DFT results

Within r²SCAN+SOC, AgCu$_{4}$Zn$_{5}$ [#123] (remark: doubtful: it includes the strain energy of another functional's geometry) is found to have an E$_{form}$ of -0.09 eV per atom.

BaGe$_{7}$P$_{12}$ [#148] was studied in WC (remark: doubtful: it includes the strain energy of another functional's geometry), where its E$_{form}$ equals -0.18 eV per atom.

Rb$_{2}$MgFeH$_{6}$ [#164] was studied in AM05, where its E$_{form}$ equals -0.30 eV per atom.

Within r²SCAN, Cs2Rb2KNaAs2 [P3m1] is found to have an E$_{form}$ of -0.44 eV per atom.

CrTiHfN3 [P3m1] was studied in GGA-PBEsol (remark: not the ground state), where its E$_{form}$ equals -1.41 eV per atom.

Hf3Ti2S2Se8 [C2/m] was studied in r²SCAN+D3(BJ), where its E$_{form}$ equals -1.50 eV per atom.

Within r²SCAN+SOC, Hf$_{2}$Ti$_{3}$CN$_{4}$ [#107] (remark: doubtful: it includes the strain energy of another functional's geometry) is found to have an E$_{form}$ of -1.75 eV per atom.

Within MACE-MPA-0 (machine-learned potential), La$_{4}$GaSb [#15] is found to have an E$_{form}$ of -0.62 eV per atom.

Ni$_{3}$Co [#194] was studied in MACE-MPA-0 (machine-learned potential), where its E$_{form}$ equals 0.01 eV per atom.

Within GGA-PBEsol, BiScO3 [R3c] is found to have an E$_{form}$ of -2.46 eV per atom.

TlCuBiCl$_{6}$ [#5] was studied in HSE06, where its E$_{form}$ equals -0.94 eV per atom.

TaNiGe [#62] was studied in r²SCAN+rVV10, where its E$_{form}$ equals -0.47 eV per atom.

NbTi$_{2}$Mo$_{2}$S$_{10}$ [#8] was studied in r²SCAN+D3(BJ)-ATM (remark: doubtful: it includes the strain energy of another functional's geometry), where its E$_{form}$ equals -1.20 eV per atom.

Within LDA, MgScNi [#189] (remark: doubtful: it includes the strain energy of another functional's geometry) is found to have an E$_{form}$ of -0.26 eV per atom.

LaAg2Zn [R-3m] was studied in r²SCAN+SOC (remark: doubtful: it includes the strain energy of another functional's geometry), where its E$_{form}$ equals -0.23 eV per atom.

Within LDA, alpha-NiMoO$_{4}$ [#12] (remark: doubtful: it includes the strain energy of another functional's geometry) is found to have an E$_{form}$ of -1.86 eV per atom. When NiMoO4 (C2/m) is measured, the formation enthalpy is -251.3 kcal/mol, or -1.816 eV/atom (298 K).

Within GGA-PBEsol, RuCuGa$_{2}$ [#123] is found to have an E$_{form}$ of -0.23 eV per atom.

Within r²SCAN, FeCo$_{4}$Pt$_{5}$ [#47] is found to have an E$_{form}$ of -0.20 eV per atom.

L12 TaRh3 [Pm-3m] was studied in r²SCAN, where its E$_{form}$ equals -0.65 eV per atom.

Sc2ZrGa2 [P4/mbm] was studied in r²SCAN+SOC (remark: doubtful: it includes the strain energy of another functional's geometry), where its E$_{form}$ equals -0.55 eV per atom.

Within GGA-PBEsol, Ag3Ga2 [R-3] is found to have an E$_{form}$ of 0.02 eV per atom.

Within PET-MAD-S 1.6 (machine-learned potential), PtIn$_{5}$ [#140] is found to have an E$_{form}$ of -0.27 eV per atom.

Ag$_{3}$PO$_{4}$ [#161] was studied in GGA-PBEsol, where its E$_{form}$ equals -1.09 eV per atom. In experiments on Ag3PO4 (P-43n), the formation enthalpy is -988.31 kJ/mol.

Ru$_{3}$Co$_{2}$Ni$_{2}$ [#8] was studied in r²SCAN (remark: doubtful: it includes the strain energy of another functional's geometry), where its E$_{form}$ equals 0.21 eV per atom.

Cu$_{8}$Li$_{3}$Zn$_{3}$ [#12] was studied in r²SCAN+D3(BJ) (remark: doubtful: it includes the strain energy of another functional's geometry), where its E$_{form}$ equals -0.08 eV per atom.

Within optB86b-vdW, BaSrIn$_{2}$P$_{2}$ [#74] (remark: doubtful: it includes the strain energy of another functional's geometry) is found to have an E$_{form}$ of -0.74 eV per atom.

Mn$_{4}$Fe$_{3}$NiGe$_{4}$ [#44] was studied in GGA-PBEsol, where its E$_{form}$ equals -0.17 eV per atom.

Within TM, Hf2TiSiGe [Cm] (remark: doubtful: it includes the strain energy of another functional's geometry) is found to have an E$_{form}$ of -0.74 eV per atom.

Sn$_{3}$SiSe$_{8}$ [#21] was studied in SCAN+rVV10 (remark: doubtful: it includes the strain energy of another functional's geometry), where its E$_{form}$ equals -0.10 eV per atom.

Within PET-OMat-S (machine-learned potential), Ga5BN6 [P-62m] (remark: doubtful: it includes the strain energy of another functional's geometry) is found to have an E$_{form}$ of -0.24 eV per atom.

Within r²SCAN+D3(BJ), In$_{2}$GaAsSb$_{2}$ [#119] (remark: doubtful: it includes the strain energy of another functional's geometry) is found to have an E$_{form}$ of -0.24 eV per atom.

Ca$_{3}$Zn$_{2}$Si$_{4}$ [#12] was studied in LDA (remark: doubtful: it includes the strain energy of another functional's geometry), where its E$_{form}$ equals -0.50 eV per atom.